{"formula": "AgAl2Au4Zn", "sg": "R-3m", "xc": "r²SCAN", "unscreened plasma energy of free electrons [eV]": 8.56, "least unscreened plasma energy over polarisations [eV]": 8.29, "lowest plasmon [eV]": 14.91, "plasmonic quality −ε1/ε2 at 633 nm": 0.69, "sunlight absorbed by an opaque piece [%]": 22, "daylight through a 10 nm film [%]": 21}
{"formula": "RhPtZnGa", "sg": "F-43m", "xc": "r²SCAN", "unscreened plasma energy of free electrons [eV]": 5.71, "lowest plasmon [eV]": 19.03, "plasmonic quality −ε1/ε2 at 633 nm": 0.08, "sunlight absorbed by an opaque piece [%]": 44, "daylight through a 10 nm film [%]": 33, "mean interband ε2 from 800 to 2500 nm": 20}
{"formula": "PtRhSr2Zn6", "sg": "Fm-3m", "xc": "r²SCAN", "unscreened plasma energy of free electrons [eV]": 4.02, "lowest plasmon [eV]": 12.13, "sunlight absorbed by an opaque piece [%]": 58, "daylight through a 10 nm film [%]": 42, "mean interband ε2 from 800 to 2500 nm": 5.7}
{"formula": "As2CsIr2", "sg": "I4/mmm", "xc": "r²SCAN", "unscreened plasma energy of free electrons [eV]": 3.30, "least unscreened plasma energy over polarisations [eV]": 1.60, "lowest plasmon [eV]": 22.19, "sunlight absorbed by an opaque piece [%]": 64, "daylight through a 10 nm film [%]": 38, "width of hyperbolic range [eV]": 0.24}